Computed values

According to LDA, Ir substituting for Si in diamond cubic Si (space group Fd-3m) (1 in 54) (remark: doubtful) has a net spin moment of the cell of 0.000 μB and a largest spin moment on one atom of 0.001 μB.
At the PBEsol level, a substitutional Mo impurity at the Mg site (Mo_Mg) in Mg3N2 (space group Ia-3) (substituted fraction x = 1/24) shows a net spin moment of the cell of 3.926 μB and a largest spin moment on one atom of 1.485 μB.